First-principles data

When MgSn<sub>2</sub>ZnTe<sub>4</sub> (C2/m) is calculated with PET-MAD-S 1.6 (machine-learned potential), the mean atomic volume is 28 Å³ per atom.